Simulation summary

Crystal	System	Method	Remark	Result
4H-SiC(0001), with one H on each top Si atom	etch step (*C)3Si• + CH3F(g) → (*C)3SiF + CH3(g) (the dangling bond taking F from CH3F), 0.98 nm² cell	r2SCAN+rVV10	on the hexagonally stacked one of this polytype's two terraces	Si-F distance at the transition state (a bond that the reaction forms) 2.12 Å; fluorine–carbon separation in the transition state for the bond that breaks 1.61 Å; lower bound for the imaginary wavenumber at the transition state 662 1/cm
H/Si(110) at a coverage of one H on every top-layer Si atom	etch step (*Si)(*SiH)Si(OH)2 + HF(g) → (*SiH)SiF(OH)2 + *SiH (HF breaking the Si-Si back bond; once the site has reacted with 1 H2O), supercell cross-section 1.25 nm²	r2SCAN+rVV10	-	Si-F distance at the transition state (a bond that the reaction forms) 2.19 Å; Si-H distance at the transition state (a bond that the reaction forms) 2.12 Å; fluorine–hydrogen separation in the transition state for the bond that breaks 0.99 Å; TS bond distance of the Si–Si bond cleaved in the reaction 3.13 Å
amorphous SiO2 with 4.1 OH per nm²	etch step (*O)SiF3 + CHF3(g) → *OCHF2 + SiF4(g) (CHF3 breaking the last Si-O back bond; once the site has reacted with 2 HF), at the Si that starts bonded to F at 1.56, F at 1.57, F at 1.57 and O at 1.60 Å, whose 1.60 Å bond breaks, 1.45 nm² cell	r2SCAN+rVV10	one patch of a glass that a learned potential made; one site of one small amorphous model; the saddle may be that of another motion; the surface is metastable, as it has a lower form	Si-F distance at the transition state (a bond that the reaction forms) 1.66 Å; O-C distance at the transition state (a bond that the reaction forms) 2.48 Å; fluorine–carbon separation in the transition state for the bond that breaks 2.65 Å; silicon–oxygen separation in the transition state for the bond that breaks 1.67 Å
Si0.5Ge0.5(100)-(2×1), with one F on each dimer atom	etch step (*Si)SiF3 + *Ge-F → *Si-*Ge + SiF4(g), where the two that stay were already bonded before the step (SiF4 leaving, with a neighbour's F; once the site has reacted with 2 F2), at the Si that starts bonded to F at 1.56, F at 1.58, F at 1.60 and Si at 2.33 Å, whose 2.33 Å bond breaks, 1.22 nm² cell	r2SCAN+rVV10	one random arrangement of the alloy	Si-F distance at the transition state (a bond that the reaction forms) 1.80 Å; germanium–fluorine separation in the transition state for the bond that breaks 1.99 Å; TS bond distance of the Si–Si bond cleaved in the reaction 2.58 Å